Computed values

Task: estimate the rev-vdW-DF2 result for the reaction Ru(Me-amd)2(CO)2* → Ru(Me-amd)(CO)2* + Me-amd* on Ru(0001) precovered with 13.2 Al per nm² (1.59 nm² cell, Me-amd: N,N'-dimethylacetamidinate) (remark: this method missed its lab check on clean surfaces' barriers; the surface itself rearranges; the search may have missed a lower arrangement of the layer; DFT didn't follow the whole path).
Answer: ETS − E(gas-phase reactant) -1.53 eV

Task: estimate the rev-vdW-DF2 result for Mo(CO)6* → Mo(CO)5* + CO* on Mo(321) precovered with 10.8 O atoms/nm² (1.67 nm² cell) (remark: this method missed its lab check on clean surfaces' barriers; the layer rearranges into a higher form than its reference, and a lower one may exist; any barrier to entering the layer is left out).
Answer: ETS − E(gas-phase reactant) -0.29 eV

Task: estimate the rev-vdW-DF2 result for RhCl(CO)2* → RhCl(CO)* + CO* on Rh(111) precovered with 15.9 Zn atoms/nm² (1.01 nm² cell) (remark: this method missed its lab check on clean surfaces' barriers).
Answer: ETS − E(gas-phase reactant) -1.23 eV and difference in gas-referenced transition-state energy between the covered and clean surfaces (covered − clean) 2.05 eV

Task: estimate the RPBE//rev-vdW-DF2 result for the reaction Mo(C6H6)2* → Mo(C6H6)* + C6H6* on Mo/Si-terminated tetragonal MoSi2(110) (remark: DFT didn't follow the whole path).
Answer: ETS − E(gas-phase reactant) 2.20 eV

Task: estimate the RPBE//rev-vdW-DF2 result for the reaction Al(CH3)2Cl* → Al(CH3)2* + Cl* on Al-terminated Al3Ta(110) precovered with 15.1 F per nm² (1.4 nm² cell) (remark: the layer has a lower arrangement that the search missed; the surface itself rearranges; counts from the reactant's rearranged layer; the search may have missed a lower arrangement of the layer; may include a further rebuilding of the surface; any barrier to entering the layer is left out).
Answer: ETS − E(gas-phase reactant) -0.87 eV